crystal  symmetry  functional  formation energy per atom [eV/atom]  lab value
Lu2Si2O7  P41212  HSE06  -3.3  -
AgPb₂Cu₂(AsO₄)₃  I4₁/a  r2SCAN  -1.1  -
Sc4SbTeBr4  P2/m  r2SCAN  -1.5  -
RhIr₄  Immm  r2SCAN  0.0  -
Ca₂MgN₂  P2₁/c  r2SCAN  -0.9  -
half-Heusler ZrNiGe  F-43m  r2SCAN+rVV10  -0.9  -
gallium monosulfide (GaS)  R-3m  r2SCANh  -0.8  GaS (P63/mmc): formation enthalpy = -209.2 kJ/mol (298 K)
Re₂SiO₆  P-31m  PBEsol  -2.0  -